Calculated properties

## β-Si3N4(0001) surface with 6.0 NH2 and 6.0 NH groups per nm², O atom (in C4H10O2Sb; bonded to C and Sb; one of 2 alike) of the adsorbed product of the step N-H* + Sb(OEt)3 → N-Sb(OEt)2* + EtOH, areal coverage of 0.67 per square nanometer
r2SCAN+rVV10 results
remark: the product may have lower forms
bond length d(O-C): 1.43 Å
bond length d(O-Sb): 1.97 Å
perpendicular height above the outermost heavy atom of the adsorbate-free substrate: 2.4 Å

## a-GaZnO (Ga:Zn = 5:1), O atom (bonded to 1 Ga and 2 Zn; 3.95 Å from the defect) at an O vacancy holding two H (charge 0; as two H on metals; the missing O was bonded to 3 Ga; nearest metals Ga at 1.7 Å, Ga at 1.9 Å, Ga at 2.3 Å, Ga at 3.3 Å and Ga at 3.4 Å)
HSE06 on r2SCAN geometries results
remark: such values missed their lab check; a learned potential made the glass
¹⁷O NMR quadrupolar coupling parameter C_Q: 5.63 MHz

## fluorinated α-Al2O3 (0001) surface with an F coverage of 10.2 nm⁻², top Al atom (originally bonded to 3 F and 3 O) carrying 1 CF3COO (the surface has 1 F fewer), reconstructed surface, 1.37 nm² cell
r2SCAN+rVV10 results
remark: the surface has many rebuilt forms, and lower ones may exist
Bader charge of the Al atom: 2.62 e
Q_Bader(ligands, total): -0.85 e
Δz of the Al atom (positive outward): 0.06 Å
d_min(Al–surface): 1.76 Å
number of surface bonds retained by the Al atom: 5

## third transition state in the aqueous cleavage of the Si-P bond of SiF3-PH2 (a cluster model of phosphorus-doped silicon) by F⁻, 3 further explicit waters, etchant at 1 mol/L, associative path; at this point: Si-P breaks and 3 H transfers
B3LYP-D4/C-PCM results
Si-P bond distance (bond to the leaving group): 2.425 Å
imaginary frequency (absolute value): 192 1/cm

## free-standing (112) slab of tetragonal (P42/nmc) ZrO2 with 8 cation layers, indexing cell 3.6 Å × 3.6 Å × 5.2 Å, H2O uptake of 2 per 37 Å² per side
LDA on r2SCAN+rVV10 geometries results
remark: the same calculation in r2SCAN+rVV10 missed its lab check; the bare film is only metastable; it may have no barrier to the lower form; only metastable
E_ads per H2O on the clean slab (negative if exothermic): -2.026 eV

## aqueous cleavage of the Si-O bond of Si(OH)2-O in the ring Si(OH)2O(Si(OH)2O)3 (a cluster model of SiO2) by water (helped by H3PO4), 3 additional explicit H₂O, etchant at 1 mol L⁻¹, associative reaction path
ωB97M-V/SMD//B3LYP-D4 results
remark: this method missed its lab check
G_rel of the product complex (25 °C, reference: infinitely separated reactants): 15.7 kJ mol⁻¹

## HfC in Fm-3m, Na on Hf's site, rich limits set by the pure elements or spontaneous vacancies, ignoring other compounds
RPBE on r2SCAN geometries results
remark: not checked against measurements
solution energy of Na under Hf-rich conditions, relative to bulk Na: 6.24 eV
solution energy of Na under C-rich conditions, relative to bulk Na: 5.12 eV

## bare NiSi(010), in the setting Pnma, whose b is the shortest axis, surface Si atom (bonded to 4 Ni and Si, and to Si of the adsorbate; 0.1 Å above the adsorbate-free surface's top heavy atom; one of 2 alike) beside intact adsorbed SiCl2, coverage 0.89 per nm²
r2SCAN on r2SCAN+rVV10 geometries results
remark: the thin slab distorts; the surface is metastable, as it has a lower form; at best metastable, as a reacted form is lower
Si Bader charge (ground state): 0.28 e
atoms-in-molecules (AIM) charge on Si with the core vacancy present and its charge counted: -0.71 e

## a-InGaO (In:Ga = 1:1), O atom (bonded to 2 In and 1 Ga; 2.83 Å from the defect) at an O vacancy with one H 4.3 Å away (charge -1; as H on metal; the missing O was bonded to 1 In and 2 Ga; the metals nearest to the vacant site are Ga at 1.6 Å, Ga at 1.7 Å, In at 1.8 Å, Ga at 2.7 Å and Ga at 4.2 Å)
r2SCAN results
remark: such values missed their lab check; a learned potential made the glass; metals trap two of the electrons, and in HSE06 such forms are almost never as stable as charge +1
¹⁷O NMR quadrupolar coupling parameter C_Q: 4.49 MHz
EFG asymmetry parameter η: 0.54

## a shorted capacitor of polar (Pca21) ZrO2 (001) between W(110) electrodes, 8 cation planes thick, bcc W strained to fit the film, abrupt single-domain model, polarization counted from cubic fluorite, with 1/2 O added and 1/2 H added for each outermost cation at its top interface, polarized toward the top interface
r2SCAN+rVV10 results
remark: not checked against measurements
out-of-plane internal field E_int in the film (positive if parallel to the polarization): -1.3 MV/cm

## monoclinic HfO2(001) after amination, with bridge-bonded NH2 at 3.8 nm⁻² and bridge-bonded OH at 3.8 nm⁻², surface Hf atom (bonded to 6 O; 1.7 Å below the adsorbate-free surface's top heavy atom) beside reacted Sn(NMe2)4 (turned into C8H25N4Sn (with H from the slab, on Hf and N)), areal coverage of 0.95 per square nanometer
r2SCAN on r2SCAN+rVV10 geometries results
remark: the surface is metastable, as it has a lower form; other products may be lower
Hf Bader charge (ground state): 2.58 e
atoms-in-molecules (AIM) charge on Hf with the core vacancy present and its charge counted: 2.71 e

## W_Ni substitution at the Σ3 (112)[1-10] STGB in CsCl-type NiAl, boundary loaded with 1.24 solute atoms per nm²
RPBE results
remark: not checked against measurements
segregation energy at the most favorable site relative to the corresponding bulk NiAl site, negative if segregating: -0.40 eV